A Si atom (bonded to 3 O at 1.61 to 1.62 Å and 1 S at 2.10 Å; bonded to the added S; 1.7 Å into the amorphous SiO2 from the interface) at an N dangling bond (backed by two Si) with S in place of the N (charge 0; 2.1 Å into the amorphous SiO2 from the interface) in a stack of crystalline Si(001) with a nitrided SiO2 overlayer was studied in r2SCAN ΔSCF on HSE06 geometries (remark: atoms' shifts narrowly missed their lab check; one small model of the interface; the frozen core made Si's shifts 12% too large in test molecules), where its Si 2p CLS vs. the same atom with the defect absent equals 0.07 eV.